First-principles data

Calculations on Cr5V4 (110) in I4/mmm, tetragonal (6.1 Å film) with HSE06 yield a calculated energy gap of 0.00 eV.
With HSE12s, we obtain for ZrIrGa2 in Cmcm a calculated energy gap of 0.00 eV.